C on O's site next to Y on Hf's site in HfO2 (Pca21) (charge 0, spin 1/2, on the O site with 4 Hf at a mean 2.18 Å, about C1 symmetry, nucleus: O with 3 Hf at 2.04 to 2.14 Å, 2.68 Å from the atom with the most spin) was studied in HSE06 (remark: the electron may be partly the host's own), where its isotropic ¹⁷O hyperfine coupling a equals -12.3 MHz, its axial ¹⁷O hyperfine coupling b (A∥ = a + 2b) equals -5.50 MHz, its quadrupole coupling eQVzz/h of ¹⁷O equals 1.65 MHz, its field-gradient asymmetry η equals 0.29, its net spin on the atom (in its Voronoi cell) equals 0.037 electrons and its net s spin on the atom (in its PAW sphere) equals 0.002 electrons.
Within r²SCAN+rVV10, the reaction O-H* + B(OiPr)3 → O-B(OiPr)2* + iPrOH (first ligand exchange) on OH-terminated α-cristobalite SiO2(101) with 4.9 OH nm⁻² as single silanols (simulation box cross-sectional area: 1.63 nm2) (remark: charges from the smooth valence density) is found to have a Bader charge of the reacting B atom at the transition state of 2.40 e.